Calculated properties

Compound  Symmetry  Case  Theory  Remark  Result
amorphous 3:1:2 indium-gallium-zinc oxide  -  O atom (bonded to 4 In; 2.69 Å from the defect) at interstitial H (charge -1; as a hydroxyl; nearest metals Zn at 2.4 Å, Zn at 2.4 Å, In at 2.6 Å, In at 2.7 Å and In at 2.9 Å)  HSE06 on r²SCAN geometries  such values missed their lab check; a learned potential made the glass; the structure isn't a minimum in HSE06; it may ionize in a larger cell; metals trap two of the electrons, and in HSE06 such forms are almost never as stable as charge +1; includes a lasting rearrangement of the glass  quadrupole coupling C_Q of ¹⁷O 3.01 MHz
a single Ru adatom on Cu(111) with Zr in a quarter of its top layer  -  -  RPBE  the same calculation in r2SCAN+rVV10 missed its lab check on metal adatoms; the adatom is metastable, as it's lower once it enters or rearranges the surface; the added element's arrangement is assumed  adsorption energy from the free atom (negative if bound) -4.672 eV
junction with 7 atomic layers of bcc W(110) sandwiched between two bcc Mo(110) electrodes  -  ordered bottom → top, strained ≤0.4%, close-packed directions in parallel  RPBE  the same calculation in r2SCAN missed its lab check; an idealized interface  work of adhesion (between the W and the upper Mo) 5.74 J/m²
the fcc Rh(111) / 7 atomic planes of Ta-terminated WC-type TaN(0001) / fcc Rh(111) junction  -  listed from the bottom up, matched at 16:13:16 surface cells, strained by up to 1%, each crystal's close-packed rows turned from the last one's by 14° then 14°, the two leads twinned  PBEsol  the same calculation in r2SCAN missed its lab check; an idealized interface  work of adhesion (between the TaN and the upper Rh) 5.95 J/m²
ZrO2  #29  carbon interstitial, best-case growth conditions for incorporation, μ_C = 0 eV with the elemental standard state as zero  r²SCAN with HSE06 band edges  a lower state may be missing; not checked against measurements  formation energy with Fermi level at valence band top (charge +4) -5.86 eV; formation energy with Fermi level at valence band top (charge +3) -2.98 eV; formation energy with Fermi level at valence band top (charge +2) -0.59 eV; formation energy with Fermi level at valence band top (charge +1) 2.82 eV; formation energy with Fermi level at valence band top (charge 0) 5.80 eV; formation energy with Fermi level at valence band top (charge -1) 9.14 eV
Ni2Ta3Si  #227  after r2SCAN structural relaxation  r²SCAN with spin–orbit coupling  -  ballistic conductance per area (across the (001) plane) 0.182 ×10¹⁵ S/m²; ballistic conductance per area (across the (110) plane) 0.194 ×10¹⁵ S/m²; ballistic conductance per area (across the (111) plane) 0.197 ×10¹⁵ S/m²
aqueous cleavage of the Si-O bond of Si(OSi(OH)3)2F-OSi(OH)3 (a cluster model of SiO2) by HF2⁻  -  3 additional explicit water molecules, 1 M etchant, associative mechanism  r²SCAN-D4/SMD//B3LYP-D4  this method missed its lab check  Gibbs energy of the reactant complex relative to the separated reactants (25 °C) -25.5 kJ/mol; Gibbs energy of the first transition state relative to the separated reactants (Si-F forms and H transfer, 25 °C) 23.3 kJ/mol; Gibbs energy of the first intermediate relative to the separated reactants (adduct, 25 °C) 2.4 kJ/mol; Gibbs energy of the second transition state relative to the separated reactants (H transfer, 25 °C) 11.3 kJ/mol; Gibbs energy of the second intermediate relative to the separated reactants (adduct, 25 °C) 8.6 kJ/mol; Gibbs energy of the third transition state relative to the separated reactants (Si-O breaks, 25 °C) 21.4 kJ/mol
CHCHC(O)CHC* + O* → CCHC(O)CHC* + OH* on Ru(0001)  -  -  optB88-vdW//rev-vdW-DF2  not checked against measurements  reaction energy (each species adsorbed separately) 0.45 eV
amorphous SiO2 with 4.1×10¹⁴ OH/cm²  -  reaction O-H* + AlMe3 → O-AlMe2* + CH4 (AlMe3 = trimethylaluminium) at a full inhibitor layer of bis(dimethylamino)dimethylsilane (bound by SiMe2(NMe2)2 + H* → SiC4H12N* + C2H7N; 2.1 per nm²), at a gas pressure of 10 Pa, in a 1.45 nm² simulation cell  transition-state theory on optB88-vdW//r²SCAN+rVV10  not checked against measurements; one patch of a glass that a learned potential made; the slab has a lower form; with estimated vibrations  log10 of the net rate per site in s⁻¹, ignoring competing reactions (150 °C) -1.4; log10 of the net rate per site in s⁻¹, ignoring competing reactions (250 °C) -1.1; log10 of the net rate per site in s⁻¹, ignoring competing reactions (350 °C) -1.1
amorphous 10:1:1 indium-gallium-zinc oxide  -  In atom (bonded to 5 O at 2.08 to 2.21 Å), undefected host, quenched structure no. 4  r2SCAN  such values missed their lab check, which had only other elements; a learned potential made the glass; the sign means little, as η is near 1  quadrupole coupling C_Q of ¹¹⁵In -224 MHz; field-gradient asymmetry η 0.94
pristine rhodium (111) substrate  -  C atom (bonded to 3 F and C) of intact adsorbed CF3COOH, at a coverage of 1.01/nm²  PBEsol ΔSCF on r²SCAN+rVV10 geometries  its lab check passed, but had no case like this  core-level C 1s binding energy (from the Fermi level, calibrated to one measured line) 290.85 eV
gaseous Sn(O)Me⁻  -  anion of: methyloxotin  ωB97M-V//ωB97X-D3(BJ)  -  ground-state spin multiplicity 1
Ti(NMe2)4 adsorbed on Si(100)-(2×1), with one OH and one H on each dimer, and every OH on the same side of the row  -  coverage 0.85 per nm², intact  HSE06-D3//r²SCAN+rVV10  not checked against measurements  adsorption energy (negative if bound) -0.97 eV
As-substituted Si3Ge (P-4m2, 6.25% of Ge atoms replaced, dopant density 7.5×10²⁰ cm⁻³)  -  ordered alloy supercell, periodic charge-neutral doping, pristine r2SCAN lattice constants, SOC not included  r2SCAN  the same calculation in HSE06 missed its lab check; the sampled k-points may miss some valleys  Fermi level above the valence band edge 0.945 eV; optical effective mass of the electrons 0.448 m_e; unscreened plasma energy 1.52 eV
amorphous HfO2 with 6.7×10¹⁴ OH/cm²  -  tricarbonyl(trimethylenemethane)ruthenium adsorbed on a full inhibitor layer of aniline (bound by aniline + OH* → C6H6N* + H2O; 4.2 per nm²), 1.19 nm² supercell  r²SCAN+rVV10  one patch of a glass that a learned potential made  shortest distance from the molecule's O to an inhibitor's H 2.53 Å; height of the precursor's Ru above the undisturbed layer's top heavy atom 1.3 Å; net Bader charge of the adsorbed molecule -0.01 e
pristine RuAl (110) facet  -  Cl atom (bonded to Sn, and to Ru of the surface; Cl-Sn 2.78 Å, Cl-surface Ru 2.40 Å) of intact adsorbed SnCl4, at a coverage of 1.00/nm²  r²SCAN ΔSCF on r²SCAN+rVV10 geometries  its lab check passed, but had no case like this; partly dissociated, with a bond stretched by over 18%; at best metastable, as a reacted form is lower  core-level Cl 2p3/2 binding energy (from the Fermi level, calibrated to one measured line) 197.60 eV
gas-phase electron-impact dissociative ionization e + BF(OH2) → BF⁺ + H2O + 2e  -  -  CCSD(T)//ωB97X-D3(BJ)  not checked against measurements; the neutral has a lower form  thermochemical threshold energy at 0 K 11.14 eV
single Mo adatom on Ir-substituted Ta(110) (Ir in 1/4 of the top layer)  -  -  transition-state theory on r²SCAN+rVV10  not checked against measurements; the added element's arrangement is assumed; the prefactor is assumed, and may be tenfold off  rate per path of exchange with a surface atom (25 °C) 7.4e-11 s⁻¹; rate per path of exchange with a surface atom (100 °C) 3.1e-06 s⁻¹; rate per path of exchange with a surface atom (250 °C) 0.56 s⁻¹; rate per path of exchange with a surface atom (400 °C) 470 s⁻¹
oxygen vacancy with incorporated nitrogen near the interface between amorphous Al2O3 and the amorphous InGaZnO4 beneath it  -  0.7 Å from interface 2 on the amorphous InGaZnO4 side  TASK  one site in one model; the glass itself may hold the carrier; the same calculation in HSE06 missed its lab check  transition level above valence band of amorphous InGaZnO4 (+1/0) 0.95 eV; transition level above valence band of amorphous InGaZnO4 (0/-1) 1.62 eV
interstitial H in amorphous In-Ga-Zn-O with an In:Ga:Zn atomic ratio of 2:2:1  -  -  r2SCAN  a learned potential made the glass; not checked against measurements; the RPA puts such levels lower in energy  standard deviation over sites of the transition level (+1/-1, counting only the hydride at -1) 0.24 eV
vertical heterostructure of one InSe monolayer on one polar α-In2Se3-type Ga2Te3 monolayer  -  1×1/1×1 stack, matching strain applied to the polar layer, its 6-fold side facing InSe and its polarization P pointing away  rev-vdW-DF2  not checked against measurements; rough, as the gap is nearly or fully closed  interlayer binding energy 17.52 meV/Å²; interlayer spacing between the facing atomic planes 3.110 Å; electrostatic potential step (vacuum above minus below) -0.793 V
IrCl(CO)3* + O* → IrCl(CO)2* + CO2* on Ir(111)  -  -  optB88-vdW//rev-vdW-DF2  this method puts whole depositions too far uphill  reaction energy (each species adsorbed separately) 0.14 eV
reaction Al(hfac)Cl2* → Al(hfac)Cl* + Cl* on Al-terminated θ-CuAl2(001)  -  hfac: hexafluoroacetylacetonate  RPBE//rev-vdW-DF2  this method puts whole depositions too far uphill  reaction energy (each species adsorbed separately) -0.35 eV
SrPd2Bi2  P21/m  r2SCAN structure, axes b < a < c  PBEsol  without dispersion, so weakly bound layers or chains may lie too far apart  mean Fermi velocity 5.84 ×10⁵ m/s